First-principles data

DFT-r2SCAN gives KBa2CrNbReO9 (P6_3mc) a shear modulus of 74 GPa and a Young's modulus of 188 GPa.
r2SCAN+U predicts that Ta2W2O11 (C2/m) (remark: without LO-TO splitting) has a top optical phonon of 1000 cm⁻¹.